scandium selenide Sc₄Se₅ (I4/m) by r2SCAN -> smallest principal plasma frequency ħω_p 3.18 eV, solar absorptance of a flat surface 64 %, visible light transmittance of a film 200 nm thick 9 %
AgMo₆S₈ Chevrel phase by r2SCAN+rVV10 -> volume per atom 18 Å3/atom
Cl5 F3 Sr4 (Pm) by r2SCAN -> volume per atom 22 Å3/atom
Ge3 In1 Si6 (I4̄m2) by PBEsol -> calculated VBM–CBM gap 0.0 eV
MgRu2Si2 (I4/mmm) by r2SCAN -> density 6.00 g cm⁻³, energy relative to the most stable decomposition products 34 meV/atom, cohesive energy 5.26 eV/atom, density of states at the Fermi energy 0.19 per eV per atom
intermetallic SrTl₂ (P6₃/mmc) by r2SCAN+rVV10 -> magnetic moment per atom 0.0 μB/atom
LiMgVO4 (Imma) by r2SCAN (remark: without LO-TO splitting) -> highest phonon wavenumber at q = 0 (without LO–TO splitting) 862 cm⁻¹
Li1 S2 Sb1 (P2₁/m) by r2SCAN+rVV10 -> calculated min. direct gap 1.34 eV
BiTeI (bismuth telluride iodide) (P3̄m1) by r2SCAN with spin-orbit coupling -> E_inv (r2SCAN, negative for inverted bands) 0.15 eV
rubidium gold chloride RbAuCl₃ (C2/m) by HSE06 -> calculated min. direct gap 1.22 eV
intermetallic LaAgAl₃ (I4mm) by r2SCAN -> density 5.16 g cm⁻³, energy relative to the most stable decomposition products -29 meV/atom, cohesive energy 3.98 eV/atom, density of states at the Fermi energy 0.26 per eV per atom
Zn2GaTaN4 (I-4), temperature: 300, grain: 20 by Boltzmann equation in PBEsol -> average phonon thermal conductivity at 300 K from Boltzmann transport with the PBEsol functional 42.88 W m⁻¹ K⁻¹, PBEsol κ_ph at T = 300 K including boundary scattering in 20 nm grains 7.30 W m⁻¹ K⁻¹
half-Heusler MgPdSb by r2SCAN -> optical transmission window width above the lowest-energy plasmon 0.30 eV, width of the photon-energy interval showing hyperbolic behaviour 0.00 eV, chroma in the L*a*b* color space 57, L* value 50, a* value 56, CIELAB b* -14
As1 Ge1 Sb1 (Pnma) by r2SCAN -> ΔH_f 0.0 eV/atom
rubidium scandium sulfide RbScS₂ (R3̄m) by r2SCAN with independent particles and HSE06's gap, at 589 nm -> double refraction at 589 nm (if that is longer than the direct-gap wavelength) 0.161, refractive index at 589 nm (for photon energies below the direct gap) 2.36
molybdenum ruthenium silicide MoRuSi (Pnma) by r2SCAN -> magnetic moment per atom 0.0 μB/atom